According to G0W0 from r2SCAN, NbBe₂ intermetallic (space group P6₃/mmc, No. 194) has an inelastic lifetime τ of 2 eV electrons in the G0W0 approximation of 7.5 fs, an inelastic mean free path of electrons at 2 eV from one-shot GW of 4.9 nm, an inelastic mean free path of electrons at 5 eV from one-shot GW of 0.8 nm, a τh at 2 eV (G₀W₀) of 3.0 fs and an inelastic mean free path (IMFP) of 2 eV holes from G₀W₀ of 1.0 nm.

At the G0W0 from r2SCAN level, Li₃Ag₂ intermetallic (space group P4/mmm, No. 123) shows an inelastic lifetime τ of 2 eV electrons in the G0W0 approximation of 4.5 fs, an inelastic mean free path of electrons at 2 eV from one-shot GW of 5.0 nm, an inelastic mean free path of electrons at 5 eV from one-shot GW of 1.05 nm, a τh at 2 eV (G₀W₀) of 4.3 fs and an inelastic mean free path (IMFP) of 2 eV holes from G₀W₀ of 4.1 nm.

According to G0W0 from r2SCAN, Na₂Ba₂In intermetallic (space group I4/mmm, No. 139) has an inelastic lifetime τ of 2 eV electrons in the G0W0 approximation of 3.13 fs, an inelastic mean free path of electrons at 2 eV from one-shot GW of 1.1 nm, an inelastic mean free path of electrons at 5 eV from one-shot GW of 0.4 nm, a τh at 2 eV (G₀W₀) of 1.7 fs and an inelastic mean free path (IMFP) of 2 eV holes from G₀W₀ of 0.6 nm.

According to G0W0 from r2SCAN, TaCo5 (space group Cmmm) has an inelastic lifetime τ of 2 eV electrons in the G0W0 approximation of 3.9 fs, an inelastic mean free path of electrons at 2 eV from one-shot GW of 1.0 nm, an inelastic mean free path of electrons at 5 eV from one-shot GW of 1.0 nm, a τh at 2 eV (G₀W₀) of 4.3 fs and an inelastic mean free path (IMFP) of 2 eV holes from G₀W₀ of 0.8 nm.

At the G0W0 from r2SCAN level, CaMgAu intermetallic (space group Pnma, No. 62) shows an inelastic lifetime τ of 2 eV electrons in the G0W0 approximation of 5.7 fs, an inelastic mean free path of electrons at 2 eV from one-shot GW of 1.7 nm, an inelastic mean free path of electrons at 5 eV from one-shot GW of 0.303 nm, a τh at 2 eV (G₀W₀) of 3.1 fs and an inelastic mean free path (IMFP) of 2 eV holes from G₀W₀ of 1.7 nm.

At the G0W0 from r2SCAN level, ordered Mg₀.₅Cd₀.₅Ag (space group Fm3̄m, No. 225) shows an inelastic lifetime τ of 2 eV electrons in the G0W0 approximation of 18.8 fs, an inelastic mean free path of electrons at 2 eV from one-shot GW of 22.1 nm, an inelastic mean free path of electrons at 5 eV from one-shot GW of 5.36 nm, a τh at 2 eV (G₀W₀) of 9.1 fs and an inelastic mean free path (IMFP) of 2 eV holes from G₀W₀ of 11.1 nm.

At the G0W0 from r2SCAN level, Bi₃Se₂S₂ (space group C2/m, No. 12) shows an inelastic lifetime τ of 2 eV electrons in the G0W0 approximation of 4.2 fs, an inelastic mean free path of electrons at 2 eV from one-shot GW of 1.8 nm, an inelastic mean free path of electrons at 5 eV from one-shot GW of 1.4 nm, a τh at 2 eV (G₀W₀) of 16.8 fs and an inelastic mean free path (IMFP) of 2 eV holes from G₀W₀ of 4.0 nm.

According to G0W0 from r2SCAN, magnesium antimonide (MgSb₂) (space group Immm, No. 71) has an inelastic lifetime τ of 2 eV electrons in the G0W0 approximation of 9.9 fs, an inelastic mean free path of electrons at 2 eV from one-shot GW of 8.5 nm, an inelastic mean free path of electrons at 5 eV from one-shot GW of 2.5 nm, a τh at 2 eV (G₀W₀) of 7.2 fs and an inelastic mean free path (IMFP) of 2 eV holes from G₀W₀ of 5.3 nm.

According to G0W0 from r2SCAN, CaAg2Ge2 (space group I4/mmm) has an inelastic lifetime τ of 2 eV electrons in the G0W0 approximation of 13.3 fs, an inelastic mean free path of electrons at 2 eV from one-shot GW of 9.4 nm, an inelastic mean free path of electrons at 5 eV from one-shot GW of 1.49 nm, a τh at 2 eV (G₀W₀) of 5.4 fs and an inelastic mean free path (IMFP) of 2 eV holes from G₀W₀ of 3.7 nm.

At the G0W0 from r2SCAN level, Zr₂Co₂Zn intermetallic (space group Immm, No. 71) shows an inelastic lifetime τ of 2 eV electrons in the G0W0 approximation of 4.7 fs, an inelastic mean free path of electrons at 2 eV from one-shot GW of 1.5 nm, an inelastic mean free path of electrons at 5 eV from one-shot GW of 0.5 nm, a τh at 2 eV (G₀W₀) of 5.5 fs and an inelastic mean free path (IMFP) of 2 eV holes from G₀W₀ of 0.7 nm.

At the G0W0 from r2SCAN level, platinum indium telluride (Pt₂InTe₃) (space group P3̄m1, No. 164) shows an inelastic lifetime τ of 2 eV electrons in the G0W0 approximation of 8.5 fs, an inelastic mean free path of electrons at 2 eV from one-shot GW of 4.4 nm, an inelastic mean free path of electrons at 5 eV from one-shot GW of 1.49 nm, a τh at 2 eV (G₀W₀) of 14.8 fs and an inelastic mean free path (IMFP) of 2 eV holes from G₀W₀ of 5.4 nm.

At the G0W0 from r2SCAN level, parkerite-type Rh₃Bi₂S₂ shows an inelastic lifetime τ of 2 eV electrons in the G0W0 approximation of 6.7 fs, an inelastic mean free path of electrons at 2 eV from one-shot GW of 2.5 nm, an inelastic mean free path of electrons at 5 eV from one-shot GW of 1.87 nm, a τh at 2 eV (G₀W₀) of 4.2 fs and an inelastic mean free path (IMFP) of 2 eV holes from G₀W₀ of 0.6 nm.

At the G0W0 from r2SCAN level, technetium silicide (Tc₅Si₃) (space group I4/mcm, No. 140) shows an inelastic lifetime τ of 2 eV electrons in the G0W0 approximation of 4.0 fs, an inelastic mean free path of electrons at 2 eV from one-shot GW of 1.1 nm, an inelastic mean free path of electrons at 5 eV from one-shot GW of 0.7 nm, a τh at 2 eV (G₀W₀) of 4.4 fs and an inelastic mean free path (IMFP) of 2 eV holes from G₀W₀ of 1.1 nm.

At the G0W0 from r2SCAN level, magnesium hafnium nitride (MgHf₂N₃) (space group Pnma, No. 62) shows an inelastic lifetime τ of 2 eV electrons in the G0W0 approximation of 9.1 fs, an inelastic mean free path of electrons at 2 eV from one-shot GW of 5.6 nm and an inelastic mean free path of electrons at 5 eV from one-shot GW of 0.8 nm.

At the G0W0 from r2SCAN level, Y₅Ru intermetallic (space group C2/m, No. 12) (start: r²SCAN) shows an inelastic lifetime τ of 2 eV electrons in the G0W0 approximation of 3.7 fs, an inelastic mean free path of electrons at 2 eV from one-shot GW of 0.7 nm, a τh at 2 eV (G₀W₀) of 3.7 fs, an inelastic mean free path (IMFP) of 2 eV holes from G₀W₀ of 0.6 nm and an inelastic mean free path of electrons at 5 eV from one-shot GW of 0.288 nm.

According to G0W0 from r2SCAN, hafnium boride (Hf₂B₃) (space group Cmcm, No. 63) has an inelastic lifetime τ of 2 eV electrons in the G0W0 approximation of 14.5 fs, an inelastic mean free path of electrons at 2 eV from one-shot GW of 10.1 nm, an inelastic mean free path of electrons at 5 eV from one-shot GW of 2.2 nm, a τh at 2 eV (G₀W₀) of 8.9 fs and an inelastic mean free path (IMFP) of 2 eV holes from G₀W₀ of 2.9 nm.

At the G0W0 from r2SCAN level, Hf3Te (space group I-4) shows an inelastic lifetime τ of 2 eV electrons in the G0W0 approximation of 6.2 fs, an inelastic mean free path of electrons at 2 eV from one-shot GW of 1.0 nm, an inelastic mean free path of electrons at 5 eV from one-shot GW of 0.2 nm, a τh at 2 eV (G₀W₀) of 3.4 fs and an inelastic mean free path (IMFP) of 2 eV holes from G₀W₀ of 0.5 nm.

At the G0W0 from r2SCAN level, ScCuSi (space group P-62m) shows an inelastic lifetime τ of 2 eV electrons in the G0W0 approximation of 7.8 fs, an inelastic mean free path of electrons at 2 eV from one-shot GW of 1.9 nm, an inelastic mean free path of electrons at 5 eV from one-shot GW of 0.4 nm, a τh at 2 eV (G₀W₀) of 7.9 fs and an inelastic mean free path (IMFP) of 2 eV holes from G₀W₀ of 2.8 nm.

According to G0W0 from r2SCAN, LiMgAg₃ intermetallic (space group P2₁/m, No. 11) has an inelastic lifetime τ of 2 eV electrons in the G0W0 approximation of 7.6 fs, an inelastic mean free path of electrons at 2 eV from one-shot GW of 8.1 nm, an inelastic mean free path of electrons at 5 eV from one-shot GW of 1.95 nm, a τh at 2 eV (G₀W₀) of 8.4 fs and an inelastic mean free path (IMFP) of 2 eV holes from G₀W₀ of 7.5 nm.

According to G0W0 from r2SCAN, AuGeTe (space group Pmn21) has an inelastic lifetime τ of 2 eV electrons in the G0W0 approximation of 6.8 fs, an inelastic mean free path of electrons at 2 eV from one-shot GW of 2.7 nm, an inelastic mean free path of electrons at 5 eV from one-shot GW of 0.95 nm, a τh at 2 eV (G₀W₀) of 5.8 fs and an inelastic mean free path (IMFP) of 2 eV holes from G₀W₀ of 2.2 nm.

According to G0W0 from r2SCAN, Ni2RhS4 (space group Imma) has an inelastic lifetime τ of 2 eV electrons in the G0W0 approximation of 6.3 fs, an inelastic mean free path of electrons at 2 eV from one-shot GW of 2.0 nm, an inelastic mean free path of electrons at 5 eV from one-shot GW of 2.1 nm, a τh at 2 eV (G₀W₀) of 3.8 fs and an inelastic mean free path (IMFP) of 2 eV holes from G₀W₀ of 0.3 nm.

According to G0W0 from r2SCAN, CaNi2Si (space group P63/mmc) has an inelastic lifetime τ of 2 eV electrons in the G0W0 approximation of 5.6 fs, an inelastic mean free path of electrons at 2 eV from one-shot GW of 3.2 nm, an inelastic mean free path of electrons at 5 eV from one-shot GW of 0.6 nm, a τh at 2 eV (G₀W₀) of 3.0 fs and an inelastic mean free path (IMFP) of 2 eV holes from G₀W₀ of 0.3 nm.

At the G0W0 from r2SCAN level, A15 V₃Pt (space group Pm3̄n, No. 223) shows an inelastic lifetime τ of 2 eV electrons in the G0W0 approximation of 4.0 fs, an inelastic mean free path of electrons at 2 eV from one-shot GW of 0.7 nm, an inelastic mean free path of electrons at 5 eV from one-shot GW of 0.6 nm, a τh at 2 eV (G₀W₀) of 4.2 fs and an inelastic mean free path (IMFP) of 2 eV holes from G₀W₀ of 0.8 nm.

According to G0W0 from r2SCAN, shandite-type Rh₃Pb₂S₂ has an inelastic lifetime τ of 2 eV electrons in the G0W0 approximation of 5.8 fs, an inelastic mean free path of electrons at 2 eV from one-shot GW of 3.1 nm, an inelastic mean free path of electrons at 5 eV from one-shot GW of 1.3 nm, a τh at 2 eV (G₀W₀) of 4.2 fs and an inelastic mean free path (IMFP) of 2 eV holes from G₀W₀ of 0.81 nm.